First-principles data

1. Zr3Fe2Rh, (110) film, about 9 Å thick ({110} on the underlying cubic axes), with Ru for the outermost Fe: GGA-PBEsol mean nearest-neighbour (NN) spacing 2.670 angstrom, vertical height h between the lowest and highest atoms 6.987 angstrom, nearest-neighbor distance between a substituted site and the rest of the film 2.575 angstrom